Calculated properties

An interstitial O atom in 4H-silicon carbide (4H polytype, charge -2, no free-carrier scattering, 1e20 defects/cm³, averaged over directions) was studied in r2SCAN + T-matrix and Boltzmann transport (remark: this method missed its lab check on dopants that give free carriers; the defect's scattering is probably a little low), where its suppression of the phonon thermal conductivity at 300 K equals 38 % and its defect-induced thermal resistivity at 300 K equals 1.4 m K/kW.